Crystal; Theory; Remark; Result
HfO2–Ta2O5 glass (90.7 mol% HfO2, 9.3 mol% Ta2O5); r2SCAN+rVV10; a learned potential made the glass; volumetric mass density 9.18 g/cm^3
O60Y40 glass; r2SCAN meta-GGA; a learned potential made the glass; "static dielectric constant 17.94; high-frequency relative permittivity 3.91"